DFT results

compound	system	theory	remark	result
a-HfO₂ with an OH site density of 6.7 sites/nm²	reaction [C5H7O2]* + MoCl5 → Cl* + [C5H7O2]MoCl4* at a full inhibitor layer of acetylacetone (enol) (bound by Hacac + OH* → C5H7O2* + H2O; 3.3 per nm²), in-plane cell area 1.19 nm²	r²SCAN+rVV10	one patch of a glass that a learned potential made	reacting Mo···O separation at the transition state 2.08 Å; reacting Cl···Hf separation at the transition state 3.03 Å; reacting Mo···Cl separation at the transition state 3.38 Å
clean Mo(110)	AlCl3 adsorbed on a full inhibitor layer of (dimethylamino)trimethylsilane (bound by SiMe3(NMe2) → SiC5H14N* + ½ H2; 2.0 per nm²), less one molecule per cell,, 1.54 nm² periodic slab, gas held at 10 Pa	transition-state theory on rev-vdW-DF2//r²SCAN+rVV10	not checked against measurements; with estimated vibrations	lg θeq for molecular adsorption at 250 °C, with no reactions considered 0.0
amorphous SiO2 with 4.1 OH per nm²	reaction [C2H3O2]* + CoCp(CO)2 → [C2H3O2]Co(C5H5)(CO)* + CO (CoCp(CO)2 = dicarbonyl(cyclopentadienyl)cobalt) at a full inhibitor layer of acetic acid (bound by AcOH + OH* → C2H3O2* + H2O; 3.4 per nm²), less one molecule per cell,, 1.45 nm² cell	HSE06-D3(BJ)//r²SCAN+rVV10	not checked against measurements; a structure isn't fully relaxed; one patch of a glass that a learned potential made; the slab has a lower form	E(separated products) − E(separated reactants) 1.11 eV
clean Cu(111)	bis(hexafluoroacetylacetonato)copper adsorbed on a full inhibitor layer of butanethiol (bound by BuSH → C4H9S* + ½ H2; 6.1 per nm²), in-plane cell area 1.48 nm²	transition-state theory on rev-vdW-DF2//r²SCAN+rVV10	not checked against measurements; with estimated vibrations	Ea(molecular desorption, 250 °C) in the Arrhenius rate law 0.96 eV; log10 of the molecular desorption rate constant in s⁻¹ at 150 °C 7.3; log10 of the molecular desorption rate constant in s⁻¹ at 250 °C 9.5; log10 of the molecular desorption rate constant in s⁻¹ at 350 °C 11.0
bare c-TaN(100) (distorted)	pentakis(dimethylamido)tantalum adsorbed on a full inhibitor layer of bis(dimethylamino)dimethylsilane (bound by SiMe2(NMe2)2 → SiC4H12N* + C2H6N*; 1.3 per nm²), in-plane cell area 1.54 nm²	r²SCAN+rVV10	not checked against measurements; its electronic state is in doubt; the ideal slab's distortion is peculiar to this cell	molecular ΔE_ads (negative for binding) -0.89 eV
bare TiN(100)	reaction RuCpEt(CO)2 → Ru(C5H5)Et(CO)* + CO* (RuCpEt(CO)2 = dicarbonyl(cyclopentadienyl)(ethyl)ruthenium), 1.16 nm² cell, gas at 10 Pa	transition-state theory on rev-vdW-DF2//r²SCAN+rVV10	this method missed its lab check on sticking probabilities; the product can fall back, so it assumes a further step that takes 1 s; with estimated vibrations	log10(net TOF / s⁻¹) at 150 °C, without competing reactions -7.8; log10(net TOF / s⁻¹) at 250 °C, without competing reactions -9.3; log10(net TOF / s⁻¹) at 350 °C, without competing reactions -10.4; log10(net TOF / s⁻¹) at 450 °C, without competing reactions -11.2
clean W(110)	reaction Mo(cht)(CO)3 → Mo(cht)(CO)2* + CO* (Mo(cht)(CO)3 = tricarbonyl(cycloheptatriene)molybdenum) at a full inhibitor layer of butanethiol (bound by BuSH → C4H9S* + ½ H2; 6.1 per nm²), in-plane cell area 1.48 nm²	optB88-vdW//r²SCAN+rVV10	not checked against measurements; from a constrained structure, not a true saddle; its electronic state is in doubt; the inhibitors move aside, over an unknown barrier	activation barrier from the adsorbed state 8.13 eV
Cu₂O(100) model of the Cu native oxide, with 5.6 bridging OH sites per nm²	reaction O-H* + HfCl4 → O-HfCl3* + HCl at a full inhibitor layer of acetylacetone (enol) (bound by Hacac + OH* → C5H7O2* + H2O; 2.8 per nm²), less one molecule per cell,, 1.43 nm² periodic slab, gas held at 10 Pa	transition-state theory on HSE06-D3(BJ)//r²SCAN+rVV10	not checked against measurements; the inhibitors move aside, over an unknown barrier; with estimated vibrations	Arrhenius activation energy Ea with the adsorbed state as initial state, T = 250 °C 1.27 eV; log10 of the rate constant from the adsorbed state in s⁻¹ at 250 °C 0.9; log10(k_−1/s⁻¹) for the reverse step at 250 °C 10.8; log10 of the probability of reaction per gas-surface collision at 250 °C 0.0
a-Si₃N₄ with 4.3 F/nm² and 4.3 NH/nm²	reaction Mo(PhEt)2 → Mo(PhEt)* + PhEt (Mo(PhEt)2 = bis(ethylbenzene)molybdenum), in-plane cell area 1.16 nm²	r²SCAN+rVV10	this method missed its lab check on barriers; a lower path may exist; a structure isn't fully relaxed; from a constrained structure, not a true saddle; its edge-sharing tetrahedra may be unusually reactive; one patch of a glass that a learned potential made; the slab has a lower form	saddle-point energy relative to the isolated reactants 1.02 eV
amorphous WO3 with 4.1 OH per nm² (a model of tungsten's native oxide), carrying the product of O-H* + Ru(C6H6)(chd) → O-Ru(C6H6)(chd·H)*	H2 adsorbed, 1.46 nm² periodic slab, gas held at 10 Pa	transition-state theory on r²SCAN+rVV10	not checked against measurements; one patch of a glass that a learned potential made	lg θeq for molecular adsorption at 250 °C, with no reactions considered -7.0
OH/H₂O-terminated GaN(0001), with OH on 3/4 and H₂O on 1/4 of the topmost Ga atoms	MoCl5 adsorbed, 1.05 nm² periodic slab, gas held at 10 Pa	transition-state theory on optB88-vdW//r²SCAN+rVV10	not checked against measurements; a lower, reacted state exists; includes a surface proton's move; the polar slab has an unscreened field; the slab has a lower form	lg θeq for molecular adsorption at 250 °C, with no reactions considered 0.0
disordered RuO2 layer on Ru(0001), with 3.8 OH per nm² (a model of ruthenium's native oxide)	reaction Ru(chd)(CO)3 → Ru(chd)(CO)2* + CO (Ru(chd)(CO)3 = tricarbonyl(1,3-cyclohexadiene)ruthenium), 1.57 nm² cell	r²SCAN+rVV10	not checked against measurements; one patch of a glass that a learned potential made; other bonds change too	ΔE, separated reactants → adsorbed products -0.56 eV; E(separated products) − E(separated reactants) -0.42 eV; ΔE_des (gaseous product) 0.14 eV
clean Ru(0001)	reaction Ru(EtCp)2 → C14H17Ru* + H* (by C-H scission; Ru(EtCp)2 = bis(ethylcyclopentadienyl)ruthenium) at a full inhibitor layer of octylphosphonic acid (bound by OctPO3H2 → PC8H18O3* + ½ H2; 5.7 per nm²), in-plane cell area 1.57 nm²	optB88-vdW//r²SCAN+rVV10	not checked against measurements; a structure isn't fully relaxed; a surface atom is drawn up, over an unknown barrier; from a constrained structure, not a true saddle	saddle-point energy relative to the isolated reactants 11.71 eV; activation barrier from the adsorbed state 12.37 eV; ETS(inhibited) − ETS(uninhibited), each at its best site 13.39 eV
Ru(0001) + 0.25 ML O (hcp, 2×2) vs. amorphous SiO₂, 4.1 OH/nm²	initial uptake of methoxo(methyl)bis(methylcyclopentadienyl)hafnium with no inhibitor, partial pressure of the precursor: 10 Pa	transition-state theory on r²SCAN+rVV10 (no better than guessing on published processes)	this method missed its lab check on sticking probabilities; first steps on ideal surfaces, not a film's selectivity; one patch of a glass that a learned potential made; the reference surface relaxed to a lower form; the slab has a lower form; this approach missed its lab check on selectivity	log10(rate on O-covered Ru / rate on SiO₂) at 150 °C 0.1; log10(rate on O-covered Ru / rate on SiO₂) at 250 °C 0.8; log10(rate on O-covered Ru / rate on SiO₂) at 350 °C 1.8
bare NiSi(010), in the setting Pnma, whose b is the shortest axis	bis(ethylcyclopentadienyl)ruthenium adsorbed on a full inhibitor layer of aniline (bound by aniline → C6H6N* + H*; 2.7 per nm²), 1.13 nm² cell	r²SCAN+rVV10	not checked against measurements; the slab has a lower form	molecular ΔE_ads (negative for binding) -0.98 eV
bare C54-TiSi2(001)	reaction MoCl5 → MoCl4* + Cl* at a full inhibitor layer of ethanol (bound by EtOH → C2H5O* + H*; 5.1 per nm²), less one molecule per cell,, 1.57 nm² cell, gas at 10 Pa	transition-state theory on r²SCAN+rVV10	not checked against measurements; from a constrained structure, not a true saddle; the inhibitors move aside, over an unknown barrier; the slab has a lower form; the top may be a constrained point on the way into the layer; with estimated vibrations	Arrhenius activation energy Ea with the adsorbed state as initial state, T = 400 °C 1.40 eV; log10 of the forward prefactor in s⁻¹ at 400 °C, with the adsorbed state as the initial state 13.6; log10 of the rate constant from the adsorbed state in s⁻¹ at 400 °C 3.1; log10(k_−1/s⁻¹) for the reverse step at 400 °C -1.7; log10 of the probability of reaction per gas-surface collision at 400 °C 0.0
bare NiAl(110) versus methylated amorphous SiO2 (a model of SiOCH), with 2.8 Si-CH3 and 1.4 OH per nm²	initial uptake of tricarbonyl(2,3-dimethylbutadiene)ruthenium with no inhibitor, partial pressure of the precursor: 10 Pa	transition-state theory on optB88-vdW//r²SCAN+rVV10 (no better than guessing on published processes)	r2SCAN+rVV10 missed its lab check on sticking probabilities; first steps on ideal surfaces, not a film's selectivity; one patch of a glass that a learned potential made; the slab may have a lower form; this approach missed its lab check on selectivity; uptake on NiAl(110) may be too high; uptake on SiOCH may be too low	log₁₀ of the uptake selectivity ratio, NiAl(110) over SiOCH, at 150 °C 10.5
(0001)-oriented 4H-SiC whose topmost Si atoms each carry one chemisorbed H	tetrakis(ethylmethylamido)hafnium adsorbed, in-plane cell area 1.56 nm²	transition-state theory on HSE06-D3(BJ)//r²SCAN+rVV10	not checked against measurements; on the hexagonally stacked one of this polytype's two terraces	log10 of the molecular desorption rate constant in s⁻¹ at 150 °C 9.9; log10 of the molecular desorption rate constant in s⁻¹ at 250 °C 11.7; log10 of the molecular desorption rate constant in s⁻¹ at 350 °C 12.8
H-passivated Ge(100)-2×1 with each dimer atom bonded to one H	aniline adsorbed, in-plane cell area 1.28 nm²	HSE06-D3(BJ)//r²SCAN+rVV10	not checked against measurements	molecular ΔE_ads (negative for binding) -0.50 eV
Si0.5Ge0.5(100), with OH on each dimer's Si and H on its Ge, on alternate sides of the row versus amorphous SiO2 with 4.1 OH per nm²	initial uptake of tricarbonyl(trimethylenemethane)ruthenium with no inhibitor, partial pressure of the precursor: 10 Pa	transition-state theory on rev-vdW-DF2//r²SCAN+rVV10 (no better than guessing on published processes)	this method missed its lab check on sticking probabilities; first steps on ideal surfaces, not a film's selectivity; one patch of a glass that a learned potential made; the limits are for a further step that takes 1 s or no time; the reference surface relaxed to a lower form; the slab has a lower form; this approach missed its lab check on selectivity; uptake on hydroxylated SiGe is rough	lower limit of log10 of the uptake rate on hydroxylated SiGe over that on SiO2 (150 °C) -4.5; lower limit of log10 of the uptake rate on hydroxylated SiGe over that on SiO2 (250 °C) -6.3; lower limit of log10 of the uptake rate on hydroxylated SiGe over that on SiO2 (350 °C) -6.4; upper limit of log10 of the uptake rate on hydroxylated SiGe over that on SiO2 (150 °C) -2.8; upper limit of log10 of the uptake rate on hydroxylated SiGe over that on SiO2 (250 °C) -0.1; upper limit of log10 of the uptake rate on hydroxylated SiGe over that on SiO2 (350 °C) 2.0
H-covered Si₀.₅Ge₀.₅(100)-(2×1) in which both atoms of every dimer carry one H each	reaction Si-H* + Hf(NEtMe)4 → Si-Hf(NEtMe)3* + HNEtMe (Hf(NEtMe)4 = tetrakis(ethylmethylamido)hafnium), in-plane cell area 1.22 nm²	rev-vdW-DF2//r²SCAN+rVV10	r2SCAN+rVV10 missed its lab check on barriers; one random arrangement of the alloy	saddle-point energy relative to the isolated reactants -0.24 eV
bare β-Mo2N(001)	reaction SiMe3(NMe2) → C5H14NSi* + H* (by C-H scission, on the surface's metal atoms; SiMe3(NMe2) = (dimethylamino)trimethylsilane), in-plane cell area 1.44 nm²	optB88-vdW//r²SCAN+rVV10	r2SCAN+rVV10 missed its lab check on barriers; its electronic state is in doubt; r2SCAN+rVV10's magnetism here may be an artefact; the slab has a lower form	activation barrier from the adsorbed state 0.61 eV; saddle-point energy relative to the isolated reactants -0.82 eV
bare Pt(111)	MoCl5 adsorbed on a full inhibitor layer of butanethiol (bound by BuSH → C4H9S* + ½ H2; 5.4 per nm²), 1.67 nm² cell	rev-vdW-DF2//r²SCAN+rVV10	not checked against measurements; the adsorbed precursor is ionized, so this holds only at about one per cell	molecular ΔE_ads (negative for binding) -1.12 eV
Si(100)-(2×1), with one H on each dimer atom, carrying the product of Si-H* + MoO2Cl2 → Si-MoO2Cl* + HCl (with one of its O inserted into a bond of the surface)	reaction MoOCl(μ-O)* + H2 → MoHCl(OH)(μ-O)*, 1.18 nm² cell, gas at 10 Pa	transition-state theory on r²SCAN+rVV10	not checked against measurements; a barrierless path may exist; a spin crossing wasn't calculated; a structure isn't fully relaxed; its electronic state is in doubt; the path runs on past a lower product; the path was followed in a higher electronic state; the precursor's own reaction is doubtful; the product can fall back, so it assumes a further step that takes 1 s	log10(net TOF / s⁻¹) at 150 °C, without competing reactions -8.6; log10(net TOF / s⁻¹) at 250 °C, without competing reactions -7.8; log10(net TOF / s⁻¹) at 350 °C, without competing reactions -8.1; log10(net TOF / s⁻¹) at 450 °C, without competing reactions -8.3
ruthenium native-oxide model, a disordered RuO₂ layer on Ru(0001) with an OH density of 3.8 per nm², against amorphous SiO₂ with an OH density of 4.1 per nm²	initial uptake of bis(cyclopentadienyl)cobalt with no inhibitor, partial pressure of the precursor: 10 Pa	transition-state theory on optB88-vdW//r²SCAN+rVV10 (no better than guessing on published processes)	r2SCAN+rVV10 missed its lab check on sticking probabilities; first steps on ideal surfaces, not a film's selectivity; one patch of a glass that a learned potential made; the slab has a lower form; this approach missed its lab check on selectivity; uptake on oxidised Ru may be too high	log10(rate on oxidised Ru / rate on SiO₂) at 150 °C 7.1; log10(rate on oxidised Ru / rate on SiO₂) at 250 °C 5.6; log10(rate on oxidised Ru / rate on SiO₂) at 350 °C 4.4
adsorbate-free amorphous Al₂O₃	HfCl4 adsorbed on a full inhibitor layer of aniline (bound by aniline → C6H6N* + H*; 2.7 per nm²), in-plane cell area 1.11 nm²	optB88-vdW//r²SCAN+rVV10	not checked against measurements; one patch of a glass that a learned potential made	molecular ΔE_ads (negative for binding) -1.36 eV
clean (110)-oriented NiAl surface	reaction Ru(EtCp)2 → C14H17Ru* + H* (by C-H scission; Ru(EtCp)2 = bis(ethylcyclopentadienyl)ruthenium) at a full inhibitor layer of butanethiol (bound by BuSH → C4H9S* + ½ H2; 6.5 per nm²), in-plane cell area 0.92 nm²	rev-vdW-DF2//r²SCAN+rVV10	not checked against measurements; a surface atom is drawn up, over an unknown barrier; an inhibitor lifts off the surface, over an unknown barrier; crowded by its periodic images; from a constrained structure, not a true saddle; includes a rearrangement of the surface; its electronic state is in doubt	activation barrier from the adsorbed state 3.39 eV
amorphous MoO3 with 4.1 OH per nm² (a model of molybdenum's native oxide), carrying the product of Ru(chd)(CO)3 → Ru(chd)(CO)2* + CO	reaction Ru(chd)(CO)2* + H2 → Ru(chd)(CO)2(H2) (which leaves the surface), 1.46 nm² periodic slab, gas held at 10 Pa	transition-state theory on r²SCAN+rVV10	not checked against measurements; a spin crossing wasn't calculated; its electronic state is in doubt; no saddle was found; one patch of a glass that a learned potential made; the barrier from the intact adsorbed state is unknown; the precursor's own reaction is doubtful	log10(net TOF / s⁻¹) at 150 °C, without competing reactions -5.7; log10(net TOF / s⁻¹) at 250 °C, without competing reactions -3.0; log10(net TOF / s⁻¹) at 350 °C, without competing reactions -1.3; log10(net TOF / s⁻¹) at 450 °C, without competing reactions -0.1
clean Ir(111)	reaction HfCp(NMe2)3 → C11H22HfN3* + H* (by C-H scission; HfCp(NMe2)3 = (cyclopentadienyl)tris(dimethylamido)hafnium), in-plane cell area 1.02 nm²	RPBE//r²SCAN+rVV10	r2SCAN+rVV10 missed its lab check on barriers; crowded by its periodic images; the adsorbed molecule has a nearly broken bond	activation barrier from the adsorbed state 0.93 eV